Calculated properties

AsBiO₁₀PSb [P1] by BLYP (remark: doubtful: it includes the strain energy of another functional's geometry) → enthalpy of mixing ΔH_mix from the P1̄ end members BiSbAs₂O₁₀ and BiSbP₂O₁₀ 6.263 meV atom⁻¹